Calculated properties

* GdS (Fm-3m), (110) surface, 5.9 Å film: PBEsol (remark: not the ground state) nearest-neighbor distance averaged over all atoms 2.709 Å, film thickness measured between the outermost atomic centers 3.987 Å, shortest interatomic distance 2.652 Å
* Ge (Ia-3), (110) surface, 4.9 Å film, hydrogen-capped: r²SCAN nucleus-to-nucleus film thickness excluding hydrogen atoms 4.687 Å, shortest distance between non-H atoms 2.399 Å
* TiWSi₂ (Imm2): PBEsol average DOS within approximately ±0.2 eV of the Fermi level 0.362 states/eV per atom, ⟨vF⟩ 5.251 10⁵ m/s
* AlGa₃In₂N₆ (P3m1), C_N center (site 2 of 6), 1 in 18: r²SCAN unit cell dimension a 3.285 Å, lattice constant c 16.25 Å, mean dopant–neighbour distance over the 4 closest atoms 1.984 Å, relative change in mean atomic volume 0.708 %
* AlBN2 (Cm): MACE-MPA-0 (machine-learned potential) V/N 9 Å³/atom
* InCuAuCo (F-43m): PW91 average DOS within approximately ±0.2 eV of the Fermi level 0.666 states/eV per atom, ⟨vF⟩ 4.480 10⁵ m/s
* In2AlGaO6 (Cm): LDA formation energy from the elements -2.2 eV per atom
* wurtzite InSb, (11-20) facet, 4.6 Å film: revTPSS EA 3.6 eV [expt.: InSb (F-43m): electron affinity = 4.72 eV]